Simulation summary

DFT (PBEsol) run on cubic MnFeCoSi (F-43m), neutral Mn antisite on the Co site, 32 atoms/cell finished: density of states within about 0.4 eV of the Fermi level = 0.935 states/eV per atom, spin polarisation near the Fermi level = 23.76 %, net spin moment of the cell = 28.61 μB, largest spin moment on one atom = 2.380 μB
DFT-LDA run on In2AlP2Sb (P-3m1), neutral In vacancy, 24-atom cell finished: density of states within about 0.4 eV of the Fermi level = 0.393 states/eV per atom
DFT (PBE) run on tetragonal ordered Sc0.6In0.4N (I4/mmm), (110) surface plane, 4.6 Å thick film finished: calculated smallest direct gap = 0.545 eV
DFT-LDA run on rhombohedral SnZnSe2 (R3m), two-dimensional structure, 1L (remark: doubtful) finished: ionization energy = 6.32 eV
DFT (PBE) run on Si5P6O25 (R-3), neutral Si vacancy (site 3 of 3), 36-atom cell, from the pure elements finished: defect formation energy = 14.58 eV
DFT (PBE) run on In2AlN3 (P3m1), neutral N vacancy (next to 3 Al and 1 In), 24-atom cell finished: calculated widest gap near the Fermi level = 0.962 eV, calculated gap between filled and empty levels = 0.000 eV
DFT-LDA run on zinc-blende InP finished: highest zone-centre vibration of the computed cell = 325.0 cm⁻¹
PET-OMat-S (machine-learned potential) run on orthorhombic CsKTe3 (Cmc2_1) finished: shear modulus (Hill average) = 5.43 GPa, Young's modulus (Hill average) = 14.11 GPa, Poisson's ratio (Hill average) = 0.299, longitudinal speed of sound in a polycrystal = 2.127 km/s, transverse speed of sound in a polycrystal = 1.140 km/s, elastic Debye temperature = 107.3 K
DFT-LDA run on MnFe2Si (Fm-3m), (110) surface, 7.7 Å film finished: surface energy = 2.84 J/m2
MACE-MPA-0 (machine-learned potential) run on trigonal HfSSe (P3m1), neutral Hf vacancy (site 1 of 4), relative to the pure elements, supercell of 36 atoms (remark: doubtful: it includes the strain energy of another functional's geometry) finished: defect formation energy = 6.53 eV
DFT (PBE) run on Cd2AlIn3O8 (R-3m) (remark: doubtful) finished: hole mass (harmonic mean over directions) = 1.606 m_e
PET-OMat-S+D3(BJ) (machine-learned potential) run on rhombohedral HfNI (R-3m), two-dimensional structure, 3-layer finished: cleavage energy = 0.39 J/m2
PET-OMAD-S (machine-learned potential) run on monoclinic ordered TaAs0.75P0.25 (C2) finished: transverse speed of sound in a polycrystal = 2.789 km/s, elastic Debye temperature = 362.3 K
optB86b-vdW run on rhombohedral Ti2CN (R-3m) finished: density of states within about 0.4 eV of the Fermi level = 0.315 states/eV per atom
DFT (PBEsol) run on monoclinic BiS2 (C2/m), (001) surface plane, 13.2 Å thick film finished: electron affinity = 3.88 eV
DFT (r2SCAN) run on KTl2Li3I3Br3 (Cm) finished: highest zone-centre vibration of the computed cell = 219.3 cm⁻¹
RPBE run on orthorhombic Ni2CuSn (Ama2), (100) surface plane, 6.5 Å thick film (remark: doubtful: it includes the strain energy of another functional's geometry) finished: surface energy = 1.17 J/m2
hybrid DFT (HSE06) run on monoclinic Mg2Cd2TeSe3 (C2) finished: calculated band gap = 2.39 eV
DFT (PBE) run on cristobalite-like BPO4, Si dopant on a P site, site fraction 1/5 finished: net spin moment of the cell = 1 μB, largest spin moment on one atom = 0.167 μB
PET-MAD-S 1.6 (machine-learned potential) run on tetragonal Ir4Pt (I4/m), (110) surface plane, 12.9 Å thick film finished: surface energy = 3.03 J/m2
DFT (PBEsol) run on tetragonal BaCu2As2 (I4/mmm) finished: volume = 19.8 Å³/atom
hybrid DFT (HSE06) run on Hf2TiSiO8 (I-4m2) finished: calculated band gap = 5.37 eV
DFT (PBE) run on rhombohedral SnCdTe2 (R-3m), (11-20) surface plane, 4.3 Å thick film (remark: doubtful: it includes the strain energy of another functional's geometry) finished: surface energy = 0.08 J/m2
DFT (PBE) run on orthorhombic CsBrF4 (Immm) finished: calculated widest gap near the Fermi level = 3.313 eV, calculated gap between filled and empty levels = 3.313 eV
rev-vdW-DF2 run on trigonal NbWS3Te (P3m1), Sb dopant on a Te site, biaxially strained by +0.8% in the ordered crystal's own (0001) plane, 1 out of 4 (remark: doubtful) finished: density of states within about 0.4 eV of the Fermi level = 0.549 states/eV per atom
PET-MAD-S 1.6+D3(BJ) (machine-learned potential) run on monoclinic SnSSe (C2/m), two-dimensional structure, 1L finished: cleavage energy = 0.29 J/m2
SCAN run on orthorhombic tridymite (SiO2) (C222_1), (110) surface plane, 4.4 Å thick film (remark: doubtful: it includes the strain energy of another functional's geometry) finished: surface energy = 0.66 J/m2; vs measured: SiO2 (phase not stated): mean surface energy = 0.287 J/m²
DFT (r2SCAN) run on trigonal Si3CGe2 (P3m1) finished: energy of formation = 0.36 eV/atom
DFT (PBE) run on alpha-Sr2CrO4, (001) surface plane, 6.4 Å thick film finished: surface energy = 0.58 J/m2
DFT (PBEsol) run on hexagonal MnTe (P6_3/mmc) (remark: not the ground state) finished: lattice constant a = 4.143 Å, lattice constant c = 5.706 Å; vs measured: a = 4.13, c = 6.672 Å (α, NiAs type, 175 K)
DFT (PBEsol) run on trigonal TaSi3C2Ge2 (P3m1), (11-20) surface plane, 8.4 Å thick film finished: mean distance to the nearest neighbour = 2.034 Å, distance between the film's outermost nuclei = 8.540 Å, shortest distance between two atoms = 1.806 Å
DFT (PBE) run on monoclinic Cd12Se9TeS2 (Cm) finished: density = 5.253 g/cm³, mean distance to the nearest neighbour = 2.652 Å, lattice constant a = 16.18 Å, lattice constant b = 13.14 Å, lattice constant c = 7.580 Å, β of the conventional cell = 117.9 °